Computed values

formula  case  theory  remark  energy of adsorption before reaction (negative = favourable) [eV]
bare amorphous InGaZnO4  etch step *GaBr + *O + HBr(g) → *GaBr-Br + *O-H (HBr splitting its H-Br bond; once the site has reacted with 1 HBr), at a site with one Ga that starts bonded to O at 1.83, O at 1.86, O at 1.87 and Br at 2.28 Å, 1.16 nm² cell  r2SCAN+rVV10  not checked against measurements; one patch of a glass that a learned potential made  -0.90